Computed values

| compound | space group | case | functional | remark | maximum zone-center phonon frequency (no LO-TO splitting) [cm-1] |
|---|---|---|---|---|---|
| CsRbAuBi | Ama2 | - | PET-OMAD-S (machine-learned potential) | without LO-TO splitting | 151 |
| Zn2ScNO2 | Cmc21 | - | MACE-MPA-0 (machine-learned potential) | without LO-TO splitting | 550 |
| La2ScSi2 | Immm, no. 71 | - | GGA-PBEsol | without LO-TO splitting | 312 |
| Mg2AgZn2Hg | C2/m, no. 12 | +1.5% biaxial strain in the (001) plane | HSE06 | without LO-TO splitting | 235 |
| AgZn2Ga | R3m, no. 160 | - | PET-MAD-S 1.6 (machine-learned potential) | without LO-TO splitting | 209 |
| O (oxygen) | P42/mnm, no. 136 | at 1.5 GPa | r²SCAN+D3(BJ) | without LO-TO splitting | 1625 |
| ordered Cd0.5Hg0.5Se | Cm, no. 8 | - | PBEsol+D3 | doubtful: this method may have relaxed the cell to another structure than the given one; without LO-TO splitting | 206 |
| NiCoO2 | R-3m | - | GGA-PBEsol | without LO-TO splitting | 724 |
| AgCuZnSiSe4 | I-4 | -0.5% biaxial strain in the (100) plane | HSE12 | without LO-TO splitting | 423 |
| WCo | Pmma, no. 51 | - | r²SCAN | without LO-TO splitting | 267 |
| LiLuTe2 | R-3m, no. 166 | - | GGA-PBEsol | without LO-TO splitting | 220 |
| AlPdAu6 | I4/mmm, no. 139 | - | PET-OMat-S (machine-learned potential) | without LO-TO splitting | 194 |
| BaB2HfO6 | R-3, no. 148 | - | GGA-PBEsol | without LO-TO splitting | 1249 |
| Rh3AuAl4 | P4/mmm, no. 123 | - | GGA-PBEsol | without LO-TO splitting | 390 |
| HfPt2Ga | P63/mmc, no. 194 | +1.5% biaxial strain in the (11-20) plane | PET-OMAD-S (machine-learned potential) | without LO-TO splitting | 220 |
| CaScAu2Ga2 | P-3m1, no. 164 | at 8 GPa | PET-OMAD-S (machine-learned potential) | without LO-TO splitting | 263 |